Computed values

YSc5N6 (C2/m), electrons
functional: r2SCAN with spin–orbit coupling
remark: The undoped crystal's own electrons and holes change the coefficient by 10 μV/K or more up to 10¹⁹ per cm³ at 600 K and up to 10¹⁹ at 900 K, and the second set's often at heavier doping and lower temperature too. Those values hang on the gap, and on giving electrons and holes the same relaxation time. r2SCAN usually makes a gap too narrow. HSE06 gives these bands a gap of 0.94 eV
maximum power factor divided by relaxation time at 300 K: 10 ×10¹⁰ W/(m K² s)
maximum power factor divided by relaxation time at 600 K: 27 ×10¹⁰ W/(m K² s)
maximum power factor divided by relaxation time at 900 K: 48 ×10¹⁰ W/(m K² s)

PbAs$_{2}$O$_{6}$ (P$\bar{3}$1m), temp. 600 K
functional: r²SCAN
median group velocity of heat-carrying phonons along the direction of lowest thermal conductivity: 2.5 km/s
median heat-carrier lifetime in the least thermally conductive direction: 7.6 ps

Sc$_{4}$OsCl$_{4}$ (C2/c)
functional: r²SCAN
remark: without LO-TO splitting
highest phonon wavenumber at q = 0 (without LO–TO splitting): 328 cm⁻¹

cobalt(II) metaphosphate (C2/c)
functional: r2SCAN+U
vibrational free energy at 50 K: 97 meV atom⁻¹
vibrational free energy at 100 K: 96 meV atom⁻¹
vibrational free energy at 200 K: 90 meV atom⁻¹
vibrational free energy at 298 K: 77 meV atom⁻¹
vibrational free energy at 600 K: 8 meV atom⁻¹
vibrational free energy at 1000 K: -133 meV atom⁻¹